Formula  Space group  System  Functional  Remark  Result  observed
MoAs2  C2/m  (010) surface, 6.6 Å film  hybrid DFT (HSE06)  -  calculated band gap 0.00 eV  bulk MoAs2 (C2/m): band gap 0 eV (a metal, no gap)
VNbO4  C2/c  neutral O vacancy (3-fold site), 24-atom cell, from the pure elements  DFT (r2SCAN)  -  formation energy 4.35 eV  -
Ge5Si2C  Cmm2  neutral C vacancy, 32-atom cell, from the pure elements  r2SCAN+SOC  doubtful: it includes the strain energy of another functional's geometry  formation energy -0.33 eV  -
NbMo3S4Se4  Pmm2  neutral Mo vacancy (site 1 of 3), 24-atom cell  r2SCAN+D3(BJ)  -  mean outward shift of the defect site's first shell of neighbours -0.018 Å; largest shift of a host atom 0.143 Å  -
RhTeBr  C2/m  sheet, 2 layers  r2SCAN+D3(BJ)-ATM  -  calculated band gap 1.02 eV  -
HfNbN2  Pbcm  -  hybrid DFT (HSE06)  -  density of states within about 0.4 eV of the Fermi level 0.234 states/eV per atom  -
SrY2Ni4Ga2  C2/m  (110) slab, 7.6 Å thin film  DFT (r2SCAN)  -  mean distance to the nearest neighbour 2.506 Å; distance between the film's outermost nuclei 6.389 Å; shortest distance between two atoms 2.308 Å  -
AlB2  P6/mmm  -  PBEsol+SOC  -  density of states within about 0.4 eV of the Fermi level 0.127 states/eV per atom  -
ordered Sn0.5Ge0.25Si0.25  I-42d  (110) slab, slab thickness 6.4 Å, H-passivated  DFT (r2SCAN)  -  ionization energy 4.79 eV  -
ordered Rb0.4Na0.6Br  C2/m  (010) slab, 4.5 Å thin film  hybrid DFT (HSE06)  -  calculated band gap 5.21 eV  -
Au8Ge  I4/mmm  -  DFT (r2SCAN)  -  lattice constant a 8.789 Å; lattice constant c 4.106 Å  -
BaYLiSe3  P21/m  -  RS-DDH  -  calculated band gap 2.37 eV  -
ScTe  P63/mmc  (11-20) slab, 10.2 Å thin film  DFT (r2SCAN)  -  work function 3.31 eV  -
Cd7ZnSeTe7  R3m  -  DFT (r2SCAN)  -  lattice constant a 4.558 Å; lattice constant c 89.56 Å  -
AgBiF4  P4/mmm  (101) slab, 13.0 Å thin film  LAK  doubtful: it includes the strain energy of another functional's geometry  surface energy 0.41 J/m2  -
NbWS4  R3m  -  r2SCAN+D3(BJ)  -  lattice constant a 3.248 Å; lattice constant c 73.00 Å  -
Zr2Co2Sn  P4/mbm  (101) surface, 11.9 Å film  DFT (PBEsol)  -  surface energy 1.93 J/m2  -
LuCuPbSe3  Cmcm  Hf_Lu, site fraction 1/6  DFT (r2SCAN)  -  lattice constant a 3.989 Å; lattice constant b 13.55 Å; lattice constant c 10.35 Å; mean distance from the doped site to its 6 nearest neighbours 2.719 Å; change in volume per atom -0.954 %  -
H8CdCuO4Cl4  P-1  -  hybrid DFT (HSE06)  -  calculated gap between filled and empty levels 3.312 eV; largest spin moment on one atom 0.712 μB  -
PdTl2F6  P-3m1  -  DFT-LDA  -  mean electron effective mass 2.21 m_e  -
YRe4Si2  P42/mnm  Ga_Si, site fraction 1/8  rev-vdW-DF2  doubtful: it includes the strain energy of another functional's geometry  substitution energy 1.13 eV  -
rutile HfO2  -  -  DFT (r2SCAN)  -  mean electron effective mass 0.77 m_e  -
ordered HgSe0.25Te0.75  P-4m2  Sb_Se, site fraction 1/4  MVS  doubtful  net spin moment of the cell 0.285 μB; largest spin moment on one atom 0.051 μB  -
HfPt2Cu  I4/mmm  (100) slab, 7.9 Å thin film  MS-B86bl  -  work function 4.52 eV  -
CoPt2Cu4  Immm  (010) slab, 3.6 Å thin film  PET-OMat-S (machine-learned potential)  -  surface energy 1.71 J/m2  -
Pt2B  Fddd  (010) surface, 8.6 Å film  DFT (r2SCAN)  -  work function 5.39 eV  -
Co2Pd2Ni  R3m  (11-20) slab, 3.9 Å thin film  HSE12s  doubtful: the run may have ended in a false, metastable or unconverged electronic or spin state  work function 4.32 eV  -
NiGaF6  R-3  (10-10) surface, 5.6 Å film  DFT-LDA  -  electron affinity 8.72 eV  -
Zn3S2Te  P63mc  -  Stillinger-Weber (force field)  -  elastic constant C44 27.23 GPa; Poisson's ratio (Hill average) 0.344; longitudinal speed of sound in a polycrystal 5.748 km/s; transverse speed of sound in a polycrystal 2.806 km/s; elastic Debye temperature 330.6 K  -
Ag2HgBr4  I-42m  neutral Br_Hg, 35-atom simulation cell  DFT (r2SCAN)  -  net spin moment of the cell 1 μB; largest spin moment on one atom 0.092 μB  -
SrTeO4  P2/c  (010) slab, 12.1 Å thin film  PET-OMat-S+D3(BJ) (machine-learned potential)  -  surface energy 0.60 J/m2  -
TiNiGe2  P4/nmm  -  DFT (PBEsol)  -  elastic constant C33 202.3 GPa; elastic constant C44 92.94 GPa; Poisson's ratio (Hill average) 0.261; longitudinal speed of sound in a polycrystal 5.686 km/s; transverse speed of sound in a polycrystal 3.232 km/s; elastic Debye temperature 441.9 K  -